Calculations on the reaction O-H* + HfCpCl3 → O-HfCl3* + CpH (HfCpCl3 = trichloro(cyclopentadienyl)hafnium) at a full inhibitor layer of acetic acid (bound by AcOH + OH* → C2H3O2* + H2O; 6.7 per nm²), less one molecule per cell, on amorphous HfO2 with 6.7 OH/nm² (in-plane cell area 1.19 nm², pressure of the gas 10 Pa) with transition-state theory on r2SCAN+rVV10 (remark: not checked against measurements; a lower path may exist; a surface atom is drawn up, over an unknown barrier; an unconfirmed saddle; one patch of a glass that a learned potential made; the top may be a constrained point on the way into the layer; with estimated vibrations) yield a Arrhenius activation energy of the reaction from the adsorbed state (250 °C) of 1.92 eV, a log10 of the prefactor of the reaction from the adsorbed state in s⁻¹ (250 °C) of 13.1, a log10 of the rate constant of the reaction from the adsorbed state in s⁻¹ (250 °C) of -5.4, a log10 of the reverse rate constant in s⁻¹ (250 °C) of 1.6 and a log10 of the reaction probability per collision (250 °C) of -12.8.
Calculations on an inhibitor layer of phenylphosphonic acid (bound by PhPO3H2 → PC6H6O3* + ½ H2) on clean TiN (100) facet (supercell area 1.78 nm², surface density 0.6 molecules per nm²) with r2SCAN+rVV10 (remark: its electronic state is in doubt) yield a work function of 2.82 eV.